Calculated properties

1. hexagonal tantalum diboride (10-11)/cubic cadmium selenide (110) interface: r²SCAN+rVV10 with HSE06 band edges (remark: this method failed a lab check: a barrier's change between two metals on one substrate) electron injection barrier -0.332 eV, hole injection barrier 1.72 eV
2. tetragonal molybdenum disilicide (001)/triclinic HZO(001) [baddeleyite (001)] interface, fit 2: r²SCAN+rVV10 with HSE06 band edges (remark: this method failed a lab check: a barrier's change between two metals on one substrate) electron injection barrier 0.963 eV, hole injection barrier 4.41 eV
3. AlB2-type ThNi2(0001)/cubic germanium(111) interface: r²SCAN+rVV10 with HSE06 band edges (remark: this method failed a lab check: a barrier's change between two metals on one substrate) electron injection barrier 0.384 eV, hole injection barrier 0.287 eV
4. bcc chromium(100)/cubic gadolinium oxide (110) interface: r²SCAN+rVV10 with HSE06 band edges (remark: this method failed a lab check: a barrier's change between two metals on one substrate; 4f levels left out) electron injection barrier 1.02 eV, hole injection barrier 4.37 eV
5. gold(001) on lithium tantalate (10−10): r²SCAN+rVV10 with HSE06 band edges electron injection barrier 2.14 eV
6. cubic LiZn(110)/cubic yttrium oxide (110) interface: r²SCAN+rVV10 with HSE06 band edges (remark: this method failed a lab check: a barrier's change between two metals on one substrate) electron injection barrier 1.60 eV, hole injection barrier 4.08 eV
7. cubic SrTl(110)/cubic boron phosphide (110) interface: r²SCAN+rVV10 with HSE06 band edges (remark: this method failed a lab check: a barrier's change between two metals on one substrate) electron injection barrier 1.11 eV, hole injection barrier 0.840 eV
8. silver(001) on scandium oxide (110): r²SCAN+rVV10 with HSE06 band edges electron injection barrier 2.39 eV
9. Imm2 Cu2SnTe3(010) on I4/m Ba2CaWO6(112): r²SCAN+rVV10 with HSE06 band edges (remark: this method failed a lab check: a barrier's change between two metals on one substrate) electron injection barrier 0.874 eV, hole injection barrier 3.37 eV
10. bcc chromium(100)/orthorhombic potassium peroxide (010) interface: r²SCAN+rVV10 with HSE06 band edges (remark: this method failed a lab check: a barrier's change between two metals on one substrate) electron injection barrier 1.44 eV, hole injection barrier 2.79 eV
11. sodium/Cd2SeTe(110) Schottky junction: r²SCAN with HSE06 band edges (remark: this method failed a lab check: a barrier's change between two contacts on one III–V crystal; this method failed a lab check: a barrier's change between two nitrides or other such compounds on Si or Ge) electron injection barrier 0.113 eV, hole injection barrier 0.984 eV
12. PtTe contact to monolayer tin monoxide: r²SCAN+rVV10 with HSE06 band edges (remark: this method failed a lab check: a barrier's change between two contacts, against spectra) electron injection barrier 2.36 eV, hole injection barrier 1.63 eV
13. Be on CdTe(110): r²SCAN with HSE06 band edges (remark: this method failed a lab check: a barrier's change between two contacts on one III–V crystal; this method failed a lab check: a barrier's change between two nitrides or other such compounds on Si or Ge) electron injection barrier 0.0407 eV, hole injection barrier 1.20 eV
14. a-Ba0.5Nb0.5O1.27N0.32/4H-SiC gate stack: r²SCAN with hybrid band edges (remark: a learned potential made the glass; this method failed a lab check: barrier for electrons) CBO (Ba0.5Nb0.5O1.27N0.32 relative to 4H-SiC) 0.152 eV
15. Ru on BAs(110): r²SCAN with HSE06 band edges (remark: this method failed a lab check: a barrier's change between two contacts on one III–V crystal; this method failed a lab check: a barrier's change between two nitrides or other such compounds on Si or Ge) electron injection barrier 1.26 eV, hole injection barrier 0.497 eV
16. A15 Nb3Te(110)/cubic ScNiSb(110) interface: r²SCAN+rVV10 with HSE06 band edges (remark: this method failed a lab check: a barrier's change between two metals on one substrate) electron injection barrier 0.283 eV, hole injection barrier 0.0775 eV
17. fcc gold(111)/trigonal cadmium metaarsenate (10-10) interface: r²SCAN+rVV10 with HSE06 band edges (remark: this method failed a lab check: a barrier's change between two metals on one substrate) electron injection barrier 0.0698 eV, hole injection barrier 4.15 eV
18. cubic calcium(110)/cubic aluminum phosphide (110) interface: r²SCAN+rVV10 with HSE06 band edges (remark: this method failed a lab check: a barrier's change between two metals on one substrate) electron injection barrier 0.419 eV, hole injection barrier 1.85 eV
19. δ-NbN(100)/tetragonal Rb2HgO2(001) interface: r²SCAN+rVV10 with HSE06 band edges (remark: this method failed a lab check: a barrier's change between two metals on one substrate) electron injection barrier 2.00 eV, hole injection barrier 1.39 eV
20. rhombohedral arsenic(0001)/orthorhombic strontium zinc oxide (001) interface: r²SCAN+rVV10 with HSE06 band edges (remark: this method failed a lab check: a barrier's change between two metals on one substrate) electron injection barrier 1.82 eV, hole injection barrier 2.04 eV
21. magnesium/cadmium selenide (10-10) Schottky junction: r²SCAN with HSE06 band edges (remark: this method failed a lab check: a barrier's change between two contacts on one III–V crystal; this method failed a lab check: a barrier's change between two nitrides or other such compounds on Si or Ge) electron injection barrier -0.503 eV, hole injection barrier 1.92 eV
22. orthorhombic scandium monogermanide (001)/trigonal tellurium(10-10) interface: r²SCAN+rVV10 with HSE06 band edges (remark: this method failed a lab check: a barrier's change between two metals on one substrate) electron injection barrier 0.438 eV, hole injection barrier -0.0264 eV
23. Mo3Si on InAlAs2(110): r²SCAN with HSE06 band edges (remark: this method failed a lab check: a barrier's change between two contacts on one III–V crystal; this method failed a lab check: a barrier's change between two nitrides or other such compounds on Si or Ge) electron injection barrier 0.461 eV, hole injection barrier 0.899 eV
24. niobium nitride/aluminum phosphide (110) Schottky junction: r²SCAN with HSE06 band edges (remark: this method failed a lab check: a barrier's change between two contacts on one III–V crystal; this method failed a lab check: a barrier's change between two nitrides or other such compounds on Si or Ge) electron injection barrier 0.550 eV, hole injection barrier 1.71 eV